Computed values

At the LAK level, B11SiAs2 [Cm] (middle pair) (remark: doubtful: it includes the strain energy of another functional's geometry) shows a pair association energy (negative favors association) of 1.015 eV.

At the PET-OMAD-S (machine-learned potential) level, GaGe8Si3 [P1] (far pair) shows a pair association energy (negative favors association) of 0.179 eV.

According to LDA, Ge3Si12P [P1] (close pair) (remark: doubtful: it includes the strain energy of another functional's geometry) has a pair association energy (negative favors association) of 0.464 eV.

According to PET-OMAD-S (machine-learned potential), Mo9B5P [Amm2] (middle pair) has a pair association energy (negative favors association) of -0.280 eV.

According to PBE+D3(BJ), Be8SbTe7 [Fmm2] (close pair) (remark: doubtful: it includes the strain energy of another functional's geometry) has a pair association energy (negative favors association) of -0.055 eV.

According to PET-MAD-S 1.6 (machine-learned potential), HfNb8N9 [Imm2] (close pair) has a pair association energy (negative favors association) of 0.111 eV.

At the SevenNet-l3i5 (machine-learned potential) level, In2Si25C27 [Imm2] (close pair) shows a pair association energy (negative favors association) of 0.399 eV.

At the r2SCAN level, Tl6SeI5 [Imm2] (far pair) (remark: doubtful: it includes the strain energy of another functional's geometry) shows a pair association energy (negative favors association) of -0.258 eV.